Calculated properties

## MoP (P-6m2), free-standing 1.75 nm thick (0001) film, 11 atomic layers, both faces Mo-terminated, 300 K, current along [1-100]
RPBE on rescaled r2SCAN geometries results
remark: not checked against measurements
ballistic conductance per unit width: 13.8 G₀/nm
area-normalized ballistic conductance: 0.605 ×10¹⁵ S/m²
ballistic G/A as a fraction of the bulk value: 1.01
σ/σ<sub>bulk</sub> in the constant relaxation time approximation with τ = τ<sub>bulk</sub>: 0.638

## bare W(110) versus amorphous Si<sub>3</sub>N<sub>4</sub> with surface densities of 4.3 nm⁻² NH<sub>2</sub> and 4.3 nm⁻² NH, initial uptake of Mo(CO)6 after the inhibitor acetylacetone (enol) (100 Pa; a layer with a one-molecule gap in each cell wherever it stays), precursor partial pressure 10 Pa
transition-state theory on rev-vdW-DF2//r2SCAN+rVV10 (no better than guessing on published processes) results
remark: this method missed its lab check on sticking probabilities; first steps on ideal surfaces, not a film's selectivity; one patch of a glass that a learned potential made; the slab has a lower form; this approach missed its lab check on selectivity; uptake on W(110) may be too high
base-10 logarithm of the uptake rate on W(110) relative to Si<sub>3</sub>N<sub>4</sub> at 150 °C: 13.2
base-10 logarithm of the uptake rate on W(110) relative to Si<sub>3</sub>N<sub>4</sub> at 250 °C: 11.5
base-10 logarithm of the uptake rate on W(110) relative to Si<sub>3</sub>N<sub>4</sub> at 350 °C: 10.3

## interstitial Co in amorphous Si<sub>2</sub>N<sub>2</sub>O, defect charge +1, ensemble average over cells
DFT-r2SCAN results
remark: a learned potential made the glass; the guest binds to a flaw of the glass in some cells
Bader charge on the cobalt (Co) atom before migration: 0.72 e
N↑ − N↓ in the initial state of migration: 2 μ_B
d<sub>min</sub>(Co–X), X = any atom, migration initial state: 1.99 Å
initial-state strain energy of the glass matrix for migration: 0.55 eV

## α-quartz silica (P3<sub>2</sub>21), vacancy–vacancy defect pair (Vac<sub>Si</sub>–Vac<sub>O</sub>), charge +1, spin 1/2, about C1 symmetry, nucleus: Si with 4 O at 1.58 to 1.89 Å, 2.84 Å from the atom with the most spin
PBEsol on HSE06 geometries results
remark: this charge is never the stable one; the isotropic part lacks core polarization
Si-29 contact hyperfine constant: 10.2 MHz
axial component b of the ²⁹Si hyperfine tensor (A∥ = a + 2b): -1.11 MHz

## surface reaction cyclo[CCHCHCHCH](ads) → cyclo[CCCHCHCH](ads) + H(ads) on PtSi(011) (Si termination, b < a < c setting)
rev-vdW-DF2 results
C–H distance in the transition state, breaking bond: 1.62 Å
imaginary frequency of the transition state (magnitude, rigid slab): 785 1/cm
total net Bader charge of the adsorbed species in the TS geometry: -1.39 e
ZPVE correction to the forward barrier height: -0.17 eV

## amorphous In-Ga-Zn oxide (In:Ga:Zn = 1:4:1), Zn atom (with a share of the trapped electrons; neighbours O at 1.94, 1.97 and 2.19 Å; nearest metal Ga at 2.37 Å; 2.88 Å from the defect) at interstitial H (charge -1; as a hydroxyl; nearest metals Ga at 2.4 Å, Ga at 2.4 Å, Ga at 2.4 Å, Ga at 2.5 Å and Ga at 2.8 Å)
r2SCAN ΔSCF results
remark: not checked against measurements; a learned potential made the glass; it may ionize in a larger cell; metals trap two of the electrons, and in HSE06 such forms are almost never as stable as charge +1; without the cell's charged background, about 0.2 eV higher per unit of positive charge
Zn 2p chemical shift in binding energy, referenced to the average of all Zn sites in the defect-free film: -0.46 eV

## amorphous In-Ga-Zn oxide (In:Ga:Zn = 1:3:2), O atom (neighbours Ga at 1.87 Å (which has 4 O), Zn at 2.00 Å (5 O), In at 2.12 Å (5 O)), defect-free, quenched sample 1
DFT-r2SCAN results
remark: not checked against measurements; a learned potential made the glass
O 1s binding energy shift without final-state effects, relative to the O average in the defect-free film: 0.06 eV

## monoclinic HfO2 (P21/c), In on Hf's site next to a vacancy of O, charge 0, spin 1/2, on the O site with 3 Hf at a mean 2.08 Å, about C1 symmetry, nucleus: O with 3 Hf at 2.10 to 2.21 Å and 1 In at 2.29 Å, 2.29 Å from the atom with the most spin
PBEsol on HSE06 geometries results
remark: this charge is never the stable one
isotropic hyperfine parameter a for ¹⁷O: -22.1 MHz
electron–nuclear dipolar coupling constant T for ¹⁷O (A∥ = A<sub>iso</sub> + 2T): -3.32 MHz
e²qQ/h for ¹⁷O: -1.55 MHz
net unpaired spin inside the atomic Voronoi polyhedron: 0.031 electrons

## clean germanium (100) with p(2×2) buckled dimers versus amorphous SiO<sub>2</sub> with OH groups at a density of 4.1 nm⁻², initial uptake of GeCl4 with no inhibitor, precursor partial pressure 10 Pa
transition-state theory on rev-vdW-DF2//r2SCAN+rVV10 (no better than guessing on published processes) results
remark: this method missed its lab check on sticking probabilities; first steps on ideal surfaces, not a film's selectivity; one patch of a glass that a learned potential made; the reference surface relaxed to a lower form; the slab has a lower form; this approach missed its lab check on selectivity; uptake on SiO2 may be too high
common logarithm of the uptake rate on bare Ge normalized to that on SiO<sub>2</sub> at 400 °C: 5.2
common logarithm of the uptake rate on bare Ge normalized to that on SiO<sub>2</sub> at 500 °C: 4.7
common logarithm of the uptake rate on bare Ge normalized to that on SiO<sub>2</sub> at 600 °C: 3.9

## the reaction RhO(MeCp)* → RhO* + (MeCp)* on Rh(211)
harmonic transition-state theory on rev-vdW-DF2 results
remark: this method missed its lab check on barriers
log10 of the forward rate constant in s⁻¹ at 200 °C: 4.2
log10 of the forward rate constant in s⁻¹ at 300 °C: 5.6
log10 of the forward rate constant in s⁻¹ at 400 °C: 6.6
300 °C reverse rate constant per site at unit coverages, log10(k/s⁻¹): 1.4

## a-In–Ga–Zn–O with cation ratio In:Ga:Zn = 4:1:1, O atom (bonded to 3 In; 3.08 Å from the defect) at interstitial H (charge +1; as a hydroxyl; nearest metals In at 2.7 Å, In at 2.8 Å, In at 2.9 Å, In at 3.0 Å and In at 3.1 Å)
DFT-r2SCAN results
remark: not checked against measurements; a learned potential made the glass; includes a lasting rearrangement of the glass; without the cell's charged background, about 0.2 eV higher per unit of positive charge; with the core hole its sign may differ
O 1s binding energy shift without final-state effects, relative to the O average in the defect-free film: -0.57 eV
initial-state O 1s core-level binding energy shift relative to the same atom in the defect-free structure: -0.13 eV

## antipolar orthorhombic (Pbca) ZrO2 with Sn on 6.25% of the cation sites and uncompensated vacancies on 3.12% of the O sites, stress-free, one quasi-random Zr30Sn2O62 cell
DFT-r2SCAN results
remark: not checked against measurements
energy relative to the polar orthorhombic Pca2_1 phase: -3.5 meV per formula unit

## gas-phase reaction Ga(NHMe)3 → Ga(NHMe)2 + NHMe
PBE0-D3(BJ) results
Ga-N bond length to the leaving ligand in the reactant: 1.810 Å
total Wiberg-Mayer bond order to the dissociating ligand: 0.94
relaxed bond force constant k<sub>relaxed</sub> for the bond that dissociates: 343 N/m
q<sub>Bader</sub>(leaving ligand) in the reactant: -0.56 e
bond snapping energy (electronic, unrelaxed fragments): 345 kJ/mol

## 4H-polytype SiC, (000-1) surface with bilayer steps, remaining dangling bonds terminated by H, reaction GeH4(g) → GeH3* + H* (dissociative adsorption) at two neighbouring atoms of a step's edge (bare Si and bare Si), cell cross-section 2.62 nm² parallel to the surface
HSE06-D3(BJ)//r2SCAN+rVV10 results
remark: not checked against measurements; a structure isn't fully relaxed; its electronic state is in doubt
adsorption energy before reaction, E(adsorbed) − E(separated): -0.36 eV
overall reaction energy, from the separated reactants to the product: -3.45 eV

## Si<sub>4</sub>O<sub>5</sub>N<sub>2</sub> in the amorphous state, reaction Si-N + NH3 → Si-NH2 + H-N of one molecule with one Si-N bond, for a single 1.81 Å bond selected for its low transition-state energy, attacked Si coordinated by 2 O and 2 N, leaving N by 3 Si at 86° and 150° to that bond
rev-vdW-DF2 on r2SCAN+rVV10 geometries results
remark: the same calculation in r2SCAN+rVV10 missed its lab check on reaction energies; a learned potential made the glass
energy change on reaction, starting from the free gas and the gas-free glass (negative when favoured): -0.16 eV

## B-O bond cleavage in BF<sub>2</sub>-OSi(OH)<sub>3</sub> (a borosilicate glass cluster model) by F⁻ in aqueous solution, microsolvated by 3 extra waters, 1 mol/L etchant, associative route
ωB97M-V/SMD//B3LYP-D4 results
remark: this method missed its lab check; no saddle was found, so a constrained structure stands in for it; in ωB97M-V/SMD it lies below a neighboring minimum, so is no barrier from that side
ΔG‡(TS1) vs. separated reactants (B–O formation, 25 °C): 9.7 kJ/mol

## fluorinated ZnO(10-10) in the wurtzite structure, 11.9×10¹⁴ F/cm², ligand transfer F* + SnCl4 → Cl* + SnFCl3, which hands Cl to a top Zn atom (originally bonded to 4 F and 1 O), simulation cell with a 1.34 nm² cross-section parallel to the surface
ωB97M-V//r2SCAN+rVV10 results
remark: r2SCAN+rVV10 missed its lab check on barriers; a higher saddle may lie on the way; much of the barrier may be the way back from a partly reacted state; the surface is metastable, as it has a lower form
ΔE‡ relative to the adsorbed state: 0.56 eV
saddle-point energy relative to the separated reactants: -0.38 eV
reverse activation energy from the adsorbed products: 0.88 eV
max_(i<j) (E<sub>j</sub> − E<sub>i</sub>) along the reaction path, including desorption: 1.04 eV

## Ag in place of one Al atom in the top plane of the Al-terminated θ-CuAl2(001) surface
r2SCAN+rVV10 on rescaled rev-vdW-DF2 geometries results
remark: the same calculation in rev-vdW-DF2 missed its lab check on pure metals
energy to replace one aluminum atom with silver using the elemental solids as reservoirs: 0.27 eV
segregation energy ΔE<sub>seg</sub> referenced to a like site 4.7 Å beneath the surface (negative values favour this site): -0.26 eV

## beta-Si3N4 (P63/m), Ge on Si's site next to a vacancy of N, charge 0, spin 1/2, on the N site with 3 Si at a mean 1.73 Å, about Cs symmetry, nucleus: Si with 3 N at 1.71 to 1.73 Å, 3.25 Å from the atom with the most spin
DD-PBE0 on HSE06 geometries results
net unpaired spin inside the atomic Voronoi polyhedron: 0.236 electrons

## clean Cu(111), ordered monolayer of the amine C6H7N (R-NH2 → RNH2*, R = phenyl), grafting density 4.55 molecules/nm², 2 per simulation cell
r2SCAN+rVV10 on rev-vdW-DF2 geometries results
remark: not checked against measurements; not every molecule is bonded to the surface
energy of reaction per attached molecule starting from the unfunctionalised substrate and the gas (negative if downhill): -0.97 eV

## the gas-phase dissociative ionization e⁻ + GeH3(iPr) → GeH2(iPr)⁺ + H + 2 e⁻
PBE0-D3(BJ)//ωB97X-D3(BJ) results
remark: not checked against measurements
0 K thermochemical threshold energy: 10.50 eV

## alpha-Al2O3 (R-3c), C on Al's site next to Y on Al's site, charge +1, C1 symmetry, local vibrational mode: the 3rd highest of 3, mostly of atoms other than the defect's C
DFT-r2SCAN results
fraction of the mode's kinetic energy on an O atom 1.29 Å from the defect's C (larger fraction of 2 such atoms): 0.34
fractional contribution to the mode's kinetic energy from the smaller contributor of 2 oxygen atoms 1.29 Å from the defect's carbon: 0.33
fractional contribution to the kinetic energy of the mode from one oxygen atom located 1.30 Å from the defect carbon: 0.33

## Ti in place of one Al atom 2.5 Å below the Al/Sc-terminated Al3Sc(111) surface
rev-vdW-DF2 results
remark: this method missed its lab check on pure metals
energy to replace one aluminum atom with titanium using the elemental solids as reservoirs: 0.78 eV
segregation energy ΔE<sub>seg</sub> referenced to a like site 4.9 Å beneath the surface (negative values favour this site): -0.08 eV

## F-decorated interface (11.4 F/nm²) between two Si-terminated fluorite CoSi<sub>2</sub>(111) crystals, written bottom/top, close-packed rows ∥, the two leads aligned with each other
PBEsol + Landauer transport results
remark: the same calculation in r2SCAN missed its lab check on sharp joins of pure metals; an idealized interface; tunneling, so only an order of magnitude; a lower structure may exist
AR: 167 fΩ m²
average reflection probability R: 99.3 %
area-normalized Landauer conductance: 0.005941 ×10¹⁵ S/m²

## SiH<sub>3</sub>SiHSiH<sub>3</sub>* on Ni–Si-terminated NiSi(111) with 1.9 preadsorbed Cp groups per nm², 1.54 nm² of surface per periodic cell
r2SCAN+rVV10//rev-vdW-DF2 results
remark: the same calculation in rev-vdW-DF2 missed its lab check on clean surfaces; the clean surface's cell may differ in width
change in adsorption energy relative to the clean surface (positive = weaker binding): -0.03 eV

## w-ZnO:Mg with Mg at 50% of cation sites, no applied stress, one quasirandom Zn<sub>24</sub>Mg<sub>24</sub>O<sub>48</sub> supercell, single-domain homogeneous reversal by way of the h-BN-type structure
r2SCAN+rVV10 results
remark: not checked against measurements
energy barrier to polarisation reversal, ΔE<sub>b</sub>: 31.0 meV per formula unit
E<sub>reversed</sub> − E<sub>initial</sub> (dopants fixed in place): 0.0 meV per formula unit

## reaction of gaseous TiF<sub>4</sub> with 8 SiHCl<sub>3</sub>(g) to give solid TiSi<sub>2</sub>, 4 SiCl<sub>4</sub>(g), 2 SiF<sub>2</sub>(g) and 8 HCl(g)
rev-vdW-DF2 results
remark: this method missed its lab check, putting depositions too far uphill
ΔE<sub>elec</sub> of reaction: 8.16 eV
reaction free energy at 200 °C with each gas at 1 bar: 5.03 eV
reaction free energy at 300 °C with each gas at 1 bar: 4.43 eV
reaction free energy at 400 °C with each gas at 1 bar: 3.82 eV

## the reaction Ta(N(CH3)2)2* + H* → Ta(N(CH3)2)* + HN(CH3)2* on Si-terminated TaSi2(10-12)
r2SCAN+rVV10//rev-vdW-DF2 results
remark: this method puts whole depositions too far uphill
ΔE<sub>r</sub> (each adsorbed species calculated separately): 0.41 eV

## the gas-phase reaction Sc(Me-amd)Cp2 → Sc(CH3NC(CH2)NCH3)Cp + CpH, Me-amd: N,N'-dimethylacetamidinate
PBE0-D3(BJ) results
remark: the same calculation in ωB97M-V missed its lab check on main-group barriers; the saddle lies below the separated products
activation enthalpy at 298 K (one step): 215.2 kJ/mol
transition-state entropy relative to reactants at 298 K and 1 bar, one step: -48 J/(mol K)

## near-interface oxygen vacancy in a-Al<sub>2</sub>O<sub>3</sub>/a-InGaZnO<sub>4</sub>, 1.5 Å into the amorphous InGaZnO4 from interface 1, total charge +2, reaction: H in the O vacancy + H on a nearby anion → the vacancy + H2
DFT-HSE06 results
remark: one path at one site in one model; not checked against measurements
E<sub>a</sub> (forward): 1.39 eV

## InGaZnO<sub>4</sub>:Tl (R3m, 11.1% substitution on the Ga site, [Tl] = 1.4×10²¹ cm⁻³), Ga and Zn on separate crystal planes, periodically arranged neutral dopants, cell fixed to the undoped r2SCAN one, spin-orbit interaction omitted
DFT-r2SCAN results
remark: not checked against measurements
zone-folding-corrected conduction-band group velocity relative to the undoped band's, at the Fermi level that one electron per dopant would give: 0.93
Bloch spectral weight of the unfolded CB where E<sub>F</sub> would lie if each dopant donated one electron: 77 %
projection of the conduction band onto Tl atoms at the Fermi energy for one electron per dopant atom: 17 %
contribution of the replaced host atom to the conduction band before doping, at the Fermi level for one electron per dopant: 1.8 %

## vacant O site near the interface of amorphous Al<sub>2</sub>O<sub>3</sub> on bixbyite-phase In<sub>2</sub>O<sub>3</sub>(001), 0.0 Å into the amorphous Al2O3 from interface 2, total charge +1, reaction: H in the O vacancy → the vacancy + H on a nearby anion
r2SCAN + transition-state theory with a kT/h prefactor results
remark: one path at one site in one model; the products have a lower arrangement; not checked against measurements
zero-point-corrected log10 of the reverse reaction rate in s⁻¹ at 125 °C: 3.2
zero-point-corrected log10 of the reverse reaction rate in s⁻¹ at 400 °C: 7.4